Benchmark for PdBr2 (P21/c)

Cohesive energy
- calculated, r²SCAN: 2.68 eV/atom
- expt.: 2.47 eV per atom (heats of formation)

Density
- calculated, r²SCAN: 5.27 g/cm³
- calculated, rev-vdW-DF2: 5.63 g/cm³
- expt.: 5.173 g/cm³ (monoclinic, 289 K)

Formation energy
- calculated, r²SCAN: -0.43 eV/atom
- calculated, rev-vdW-DF2: -0.315 eV/atom
- expt.: -104.2 kJ/mol, or -0.36 eV/atom (formation enthalpy, 298 K)
- expt.: -103.4 kJ/mol, or -0.3572 eV/atom (formation enthalpy, 298 K)
- expt.: -104 kJ/mol, or -0.359 eV/atom (formation enthalpy)
- expt.: -107 kJ/mol, or -0.37 eV/atom (formation enthalpy, monoclinic)